Calculated properties

rock-salt NbC (space group Fm-3m, No. 225) was studied in PBE, where its N(E) within ~0.2 eV of EF equals 0.373 states/eV per atom, its mean Fermi speed equals 8.007 10⁵ m/s, its GH equals 201.3 GPa, its Young's modulus E in the Hill approximation equals 494.0 GPa, its elastic constant C11 equals 661.6 GPa and its elastic constant C12 equals 121.9 GPa. Measurements on NbC (Fm-3m) find a shear modulus of 182 GPa, a Young's modulus of 580 GPa, a C11 of 620 GPa (rock salt, single crystal) and a C12 of 200 GPa (rock salt, single crystal).